{"compound": "clean C54 TiSi2(001) surface", "system": "surface Ti atom (bonded to H and 8 Si, and to C and Pt of the adsorbate; level with the adsorbate-free surface's top heavy atom) beside reacted Pt(MeCp)Me3 (split into C3H9Pt (on Si and Ti) and C6H7 (on Ti)), coverage 0.64 per nm²", "method": "PBEsol ΔSCF on r2SCAN+rVV10 geometries", "remark": "its lab check passed, but had no case like this; the thin slab distorts; the surface is metastable, as it has a lower form; its calibration, in a metal, may not carry over; other products may be lower", "Ti 2p3/2 XPS peak position on a Fermi-referenced binding-energy scale calibrated with one measured line [eV]": 453.92}
{"compound": "bare, unpassivated (100) TiN", "system": "surface Ti atom (bonded to 5 N, and to N of the adsorbate; 0.1 Å below the adsorbate-free surface's top heavy atom) beside intact adsorbed imidazole, coverage 0.86 per nm²", "method": "RPBE ΔSCF on r2SCAN+rVV10 geometries", "remark": "its lab check passed, but had no case like this; its calibration, in a metal, may not carry over; the hole is probably overscreened in this small cell", "Ti 2p3/2 XPS peak position on a Fermi-referenced binding-energy scale calibrated with one measured line [eV]": 454.88}